First-principles data

| crystal | case | theory | remark | result |
|---|---|---|---|---|
| Lu + Hg system (two neutral atoms in free space) | lowest electronic state found, the interaction energy over the bare nuclei's repulsion | scalar-relativistic r2SCAN | not checked against measurements | screening function of the repulsive pair potential at 1 Å 0.00375; screening function of the repulsive pair potential at 1.1 Å 0.00259; screening function of the repulsive pair potential at 1.2 Å 0.00182; screening function of the repulsive pair potential at 1.3 Å 0.00129; screening function of the repulsive pair potential at 1.4 Å 0.000920; screening function of the repulsive pair potential at 1.5 Å 0.000660 |
| Tc + Re system (two neutral atoms in free space) | lowest electronic state found, the interaction energy over the bare nuclei's repulsion | scalar-relativistic r2SCAN | not checked against measurements | screening function of the repulsive pair potential at 0.35 Å 0.0809; screening function of the repulsive pair potential at 0.4 Å 0.0633; screening function of the repulsive pair potential at 0.45 Å 0.0496; screening function of the repulsive pair potential at 0.5 Å 0.0388; screening function of the repulsive pair potential at 0.6 Å 0.0249; screening function of the repulsive pair potential at 0.7 Å 0.0166 |